DFT results

optB88-vdW//rev-vdW-DF2 predicts that the reaction AlH(dmap)* → AlH* + dmap* on Al/Cu-terminated θ-CuAl2(101) (dmap: 1-dimethylamino-2-propoxide) (remark: the same calculation in rev-vdW-DF2 missed its lab check; the surface itself rearranges; DFT didn't follow the whole path) has a forward barrier Ea,fwd, referenced to the adsorbed reactant of 1.10 eV. r²SCAN with half a core hole predicts that an O atom (neighbours Zn at 1.93 Å (which has 5 O), Zn at 1.95 Å (4 O), Ga at 2.05 Å (5 O), In at 2.47 Å (4 O); 3.47 Å from the defect) at an O vacancy (charge 0; the missing O was bonded to 1 In, 1 Ga and 1 Zn; nearest metals Ga at 1.5 Å, In at 1.8 Å, Zn at 2.5 Å, Ga at 3.3 Å and Ga at 3.5 Å) in amorphous oxide with a metal composition of In:Ga:Zn = 1:4:1 (1 eV smearing, energy calibration from the experimental ZnO peak position) (remark: not checked against measurements; a learned potential made the glass) has an absolute height of the 1st of 3 peaks in the oxygen K-edge absorption spectrum of 1.17 Mb, an O K-edge absorption cross section at the 2nd of 3 peaks of 1.01 Mb and an O K-edge XANES peak cross-section (peak 3 of 3) of 0.48 Mb. harmonic transition-state theory on rev-vdW-DF2 gives the elementary step HCHO* → HCO* + H* on Ru(0001) precovered with 1.9 cyclopentadienyl groups per nm² (surface cell area 1.59 nm²) (remark: this method missed its lab check on clean surfaces' barriers; may be too fast, as any rise to the separated fragments isn't counted; a reactant or product has no intact minimum) a log10(kf/s⁻¹) at 200 °C of 11.8, a log10(kf/s⁻¹) at 300 °C of 12.0 and a log10(kf/s⁻¹) at 400 °C of 12.1. r²SCAN+rVV10 gives H-terminated 4H-SiC(0001) (one H per top Si) with 9.2 H per nm² replaced by Cl (0.98 nm² surface cell) (remark: a rebuilt layer, which a real surface needn't reach; on the hexagonally stacked one of this polytype's two terraces; this method missed its lab check on level shifts) a change in vacuum level on surface modification, aligned to the potential in the slab interior of 0.62 eV. PBEsol on HSE06 geometries gives the complex formed by Cu replacing Zn and Mg replacing Zn (CuZn–MgZn) in wurtzite zinc(II) oxide (charge 0, spin 1/2, about C1 symmetry, nucleus: Zn with 4 O at 1.96 to 1.99 Å, 3.17 Å from the atom with the most spin) (remark: the isotropic part lacks core polarization) a ⁶⁷Zn isotropic hyperfine interaction A_iso of -2.81 MHz and a Zn-67 anisotropic HFCC A_dip (A∥ = A_iso + 2A_dip) of -0.39 MHz. harmonic transition-state theory on r²SCAN+rVV10//rev-vdW-DF2 gives SiH2I2* dissociation to SiHI2* + H* on the (110) face of Si-terminated Mo3Si carrying 3.7 PF3 per nm² (surface cell area 1.35 nm²) (remark: the same calculation in rev-vdW-DF2 missed its lab check on clean surfaces' barriers; the layer rearranges into a higher form than its reference, and a lower one may exist; the saddle is mainly another motion than the bond's breaking) a log10(kf/s⁻¹) at 200 °C of 12.3, a log10(kf/s⁻¹) at 300 °C of 12.3, a log10(kf/s⁻¹) at 400 °C of 12.3 and a log10(reaction probability per collision from the gas) at 300 °C, site blocking by the layer ignored of 0.0. PBEsol gives Ta adatom at a close-packed Cu(100) step (remark: the same calculation in r2SCAN+rVV10 missed its lab check on barriers; the adatom is metastable, as it's lower once it enters or rearranges the surface; functionals disagree on its spin) an Ea for hopping along the step foot of 0.447 eV, a step-descent barrier by hopping, from the upper step edge of 1.664 eV and an Eex for descent of the step (from the upper edge) of 0.234 eV. harmonic transition-state theory on r²SCAN+rVV10//rev-vdW-DF2 gives the H-transfer step from adsorbed CH3CH2I to the Pt(111) surface, CH3CH2I* → CH3CHI* + H* (remark: the same calculation in rev-vdW-DF2 missed its lab check on barriers) a log10(kf/s⁻¹) at 200 °C of 3.3, a log10(kf/s⁻¹) at 300 °C of 5.0, a log10(kf/s⁻¹) at 400 °C of 6.1, a log10(k_rev/s⁻¹) at 300 °C, per site at unit coverages of 0.6 and a log10 γ at 300 °C, γ = reaction probability per gas-surface collision of 0.0. ωB97X-D3(BJ) predicts that the abstraction reaction B(CH3)3 + Br → B(CH2)(CH3)2 + HBr in the gas phase has a length of the new bromine–hydrogen bond in the second reaction product of 1.42 Å, a MBO(Br–H) for the new bond in the second product of 0.99 and a Hirshfeld charge at the Br center of the second product of -0.10 e. r²SCAN+rVV10 predicts that polar orthorhombic Hf0.75Zr0.25O2 (space group 29) with a cation-site Ge fraction of 6.25% (stress-free, Hf23Zr7Ge2O64 SQS supercell, one configuration) has a mean Z* of Ge of 4.41 e, a mean Z* of Hf of 5.21 e, a mean Z* of Zr of 5.29 e and a mean Z* of O of -2.59 e. r²SCAN-D4//ωB97X-D3(BJ) gives the gas-phase ligand exchange via proton transfer Ti(CH3)Cl3 + (CH3)2NNH2 → Ti(CH3N(CH3)NH)(CH3)Cl2 + HCl (remark: the same calculation in ωB97M-V missed its lab check on activation energies; the saddle lies below the separated products) an activation enthalpy at 298 K relative to the separated reactants on the singlet surface of 11.3 kJ mol⁻¹. HSE06 + transition-state theory with r²SCAN prefactors predicts that interstitial hydrogen in amorphous indium zinc oxide (In:Zn = 5:1) (174-atom model no. 5) (remark: a learned potential made the glass; the activation energy is too high, to judge by measurements) has an Arrhenius pre-exponential of the diffusivity as log10(D0 in cm²/s), q = +1, T = 100–400 °C of -0.3.